DFT results

Formula & System & Method & Remark & Shift of the top interface's electron barrier from the stoichiometric interface's [eV] \\
\hline
a shorted capacitor of polar (Pca21) Hf0.5Zr0.5O2 (001) between Mo(110) electrodes & 8 cation planes thick, ordered alloy, bcc Mo strained to fit the film, abrupt single-domain model, polarization counted from cubic fluorite, with Ti in place of all the outermost cations at its top interface, polarized away from the top interface & PBEsol on r2SCAN+rVV10 geometries & not checked against measurements & -0.29 \\
Ru/o-Hf0.5Zr0.5O2/Ru stack in short circuit ((111)-oriented Pca2_1 film, (0001)-oriented metal) & 6 cation planes thick, ordered alloy, hcp Ru strained to fit the film, abrupt single-domain model, polarization counted from cubic fluorite, with 1/2 O removed and 1/2 F added for each outermost cation at its top interface, polarized away from the top interface & RPBE on r2SCAN+rVV10 geometries & not checked against measurements & -0.21 \\
a shorted capacitor of polar (Pca21) Hf0.5Zr0.5O2 (001) between W(110) electrodes & 8 cation planes thick, ordered alloy, bcc W strained to fit the film, abrupt single-domain model, polarization counted from cubic fluorite, with 1 O added for each outermost cation at its top interface, polarized toward the top interface & r2SCAN+rVV10 & not checked against measurements & -0.49 \\